formula	system	functional	remark	result
monoclinic-phase (001) HfO₂ on top of a-SiO₂	O atom (bonded to 1 Si at 1.62 Å and 1 Hf at 1.98 Å with an angle of 139°; bonded to the added Hf; 2.4 Å into the amorphous SiO2 from the interface) at interstitial Hf (charge 0; 1.1 Å into the amorphous SiO2 from the interface) in a stack	PBEsol ΔSCF on HSE06 geometries	atoms' shifts narrowly missed their lab check; one small model of the interface; includes a wider rearrangement of the stack; atoms move off their sites	O 1s core-level shift relative to the same atom in the defect-free structure -1.44 eV; initial-state O 1s binding energy shift relative to the same atom in the defect-free structure -0.66 eV; contribution of final-state screening to the oxygen 1s XPS shift compared with the same atom without the defect -0.78 eV
single Cu adatom on monolayer MoS2 under 1.5% of biaxial tension	-	rev-vdW-DF2	the same calculation in r2SCAN+rVV10 missed its lab check on barriers	lowest-barrier direction's hop activation energy 0.237 eV